First-principles data

Within hybrid DFT (HSE06), Pd₂B in #194 is found to have a ΔE_f of -0.22 eV/atom. Cs₂PbF₆ in #164 was studied in DFT (r2SCAN), where its ΔE_f equals -2.66 eV/atom. Within MS2, HfTa2C3 in Immm (remark: doubtful: it includes the strain energy of another functional's geometry) is found to have a ΔE_f of -0.74 eV/atom. Within MS-PBEl, Sc₃In₃AlGaN₈ in #10 (remark: doubtful: it includes the strain energy of another functional's geometry) is found to have a ΔE_f of -0.62 eV/atom. Within DFT-PBEsol, Ta2V3Mn in R-3m is found to have a ΔE_f of -0.25 eV/atom. Ti3VAl2N2 in P3m1 was studied in DFT-PBEsol, where its ΔE_f equals -1.19 eV/atom. Pb₃SiGe₄ in #38 was studied in LAK (remark: doubtful: it includes the strain energy of another functional's geometry), where its ΔE_f equals 0.29 eV/atom. OsCu₅ in #65 was studied in DFT-PBEsol, where its ΔE_f equals 0.28 eV/atom.